* ZnAuF5 [P-1]: Slack's formula on r2SCAN's elastic constants Slack-model lattice thermal conductivity κ_L at 300 K 1.6 W m⁻¹ K⁻¹
* aluminium antimonate [I41md]: GGA-PBE cell volume per atom 11 Å³ per atom